Q: What does PBEsol give for intermetallic NbWMo (P3m1) (-3% biaxial strain parallel to (0001)) (remark: doubtful: the average over energy may be far from the value at the Fermi level itself, and can even change the other way)?
A: The density of states within about 0.2 eV of the Fermi energy is 0.481 states/eV per atom.

Task: estimate the SevenNet-0 (machine-learned potential) result for HfZr2Nb2O10 (hafnium zirconium niobium oxide) (R-3m) (-1% biaxial strain parallel to (0001)).
Answer: atomic volume 10.9 Å³/atom

Q: What does PET-OMat-S (machine-learned potential) give for Li4SrSe2I2 (P4/mmm) (under +1.5% shear between [001] and [100])?
A: The energy relative to the unstrained structure is 0.155 meV/atom and the stress in shear is 0.117 GPa.

Q: What does PBE give for YInGa2N4 (yttrium indium gallium nitride) (Cm)?
A: The average electron effective mass is 0.10 mₑ.

Q: What does Stillinger-Weber (force field) give for 15R-ZnS (R3m)?
A: The relative energy E_rel vs. the P63mc (form 1) polymorph is -0.02 meV/atom.

Task: estimate the PBE result for ordered Ga0.5Al0.5N (P3m1).
Answer: a 3.173 Å, unit cell dimension c 10.28 Å, mass per unit volume 4.622 g/cm3, mean nearest-neighbor separation 1.925 Å, smallest first-neighbour distance of aluminum 1.909 Å and d_max from Al to its first coordination shell 1.924 Å

Q: What does HSE06@PBE give for Li2BiAsF12 (P-1) (-1% strain applied along the [001] axis)?
A: The calculated smallest direct gap is 4.933 eV.

Q: What does PBE+D3(BJ) give for ordered MoS0.25Se1.75 (Pm) (-1.2% strain applied along the [100] axis)?
A: The d_max from Se to its first coordination shell is 2.531 Å and the mean transverse normal strain is 0.229 %.